Calculations on HOAc on a clean GaP(110) surface (molecularly adsorbed at 0.80 per nm²) with r2SCAN+rVV10 yield a closest bonding distance of adsorbate O to surface Ga of 2.02 Å, a largest C-O bond length change upon adsorption of -0.048 Å, a largest O-H bond length change upon adsorption of 0.032 Å and a largest-magnitude change in C-C bond length on adsorption (signed) of -0.013 Å.